{"compound": "orthorhombic Cs3Rb3Cl3IBr2", "space_group": "Cmm2", "method": "PBEsol", "mean I–neighbor distance (14 nearest neighbors) [angstrom]": 3.867}